Si(111), with one F on each top Si atom, etch step (*Si)3Si• + HCl(g) → (*Si)3SiCl + H(g) (the dangling bond taking Cl from HCl), 1.15 nm² cell | r2SCAN+rVV10 | zero-point correction to the activation barrier (from the adsorbed state): -0.15 eV | zero-point correction to the transition-state energy (relative to the separated reactants): -0.12 eV | zero-point correction to the adsorption energy before reaction: 0.03 eV | zero-point correction to the reaction energy (from the separated reactants to the separated products): -0.14 eV